compound & symmetry & system & method & volume per atom [Å^3/atom] \\
\hline
MgZnGe$_{2}$O$_{6}$ & R3, no. 146 & -0.8% uniaxial strain parallel to [11$\bar{2}$0] & SevenNet-l3i5 (machine-learned potential) & 10.2 \\
H$_{2}$TaNbO$_{6}$ & R3, no. 146 & - & DFT-PBE & 9.2 \\